In2B(001) slab in Pnnm, 7.6 Å thin film by PBE → E_vac − E_F 3.92 eV